First-principles data

Compound  Symmetry  Method  Formation energy [eV per atom]
ZnZrRuRh  F-43m  LDA  -0.53
TaCu3  Pm-3m  WC  0.38